Simulation summary

Calculations on orthorhombic C10H10Cl4N6Zn (Cmc21, No. 36) with r2SCAN+rVV10 yield an occupation n_1s per H atom of 0.6, an occupied H 1s band centre relative to the VBM of -6.60 eV, an occupation n_3p per Cl atom of 5.7 and an occupied Cl 3p band centre relative to the VBM of -0.93 eV. With DFT-r2SCAN, we obtain for monoclinic ordered Mg0.5Zn1.5Pd (C2/c, No. 15) an unscreened Drude ħω_p of 5.77 eV, a lowest principal unscreened plasma frequency of 5.12 eV, a lowest plasmon energy of 11.47 eV, a −Re(ε)/Im(ε) at a wavelength of 633 nm of 0.97, a solar absorptance αs (opaque) of 30 % and a T_lum (film thickness 10 nm) of 37 %. Calculations on K2TeCl6 (P21/c) with r2SCAN+rVV10 yield a ΔE(VB1–VB2) of 0.00 eV. With r2SCAN+rVV10, we obtain for monoclinic TlCaPO4 (P21/m, No. 11) an occupation n_2p per O atom of 5.1 and an occupied O 2p band centre relative to the VBM of -2.19 eV.